Calculated properties

| formula | symmetry | theory | remark | magnetic moment [Bohr magnetons per atom] |
|---|---|---|---|---|
| Zr2TiGeO8 | I-4 | DFT (r2SCAN) | - | 0.00 |
| ordered Sr0.25Ca0.75Mn2O4 | Pm | hybrid DFT (HSE06) | - | 0.00 |
| LaPaC2 | R-3m | r2SCAN+rVV10 | - | 0.00 |
| Ag11V12O36 | C2 | DFT (r2SCAN) | the magnetic order is undecided | 0.01 |
| Ru2Rh3 | R-3m | DFT (r2SCAN) | - | 0.00 |
| MgVSi2O6 | C2/c | r2SCAN+U | - | 0.00 |
| Mg8GaTe6Se3 | P1 | HSEsol | - | 0.00 |
| ilmenite NaSbO3 | R-3 | rev-vdW-DF2 | - | 0.00 |
| Tl2WO6 | P21/c | DFT (r2SCAN) | - | 0.00 |
| Bi2Sn2O7 | P212121 | DFT (r2SCAN) | - | 0.00 |
| HoNi6Pt24Pb | P4/mmm | DFT (r2SCAN) | 4f moments left out | 0.00 |
| Sr4PtBO3N | P4/nmm | DFT-LDA | - | 0.00 |
| Sb(SeO3)F3 | P3 | vdW-DF-cx | - | 0.00 |
| ZnGe(BO3)2 | R-3 | DFT (r2SCAN) | - | 0.00 |
| WCrSn | I4/mmm | DFT (r2SCAN) | - | 0.00 |
| NbMo3O11 | P21/m | r2SCAN+U+rVV10 | the magnetic order is undecided | 0.07 |